compound & symmetry & method & result \\
\hline
intermetallic Zn$_{2}$Ga$_{5}$ & C2/c & r2SCAN & cell volume per atom 17 Å^3/atom \\
potassium calcium neptunium oxide (K$_{4}$CaNp$_{3}$O$_{12}$) & Im$\bar{3}$m & r²SCAN+U & size of the spin moment per neptunium atom with spin-orbit interaction included 0.91 μB \\
Fr2ReI6 & Fm-3m & HSE06 & computed bandgap energy 2.1 eV \\
Tl$_{2}$CuCl$_{2}$F$_{2}$ & Cmce & r²SCAN+rVV10 & CBM effective mass 11.00 m_0 \\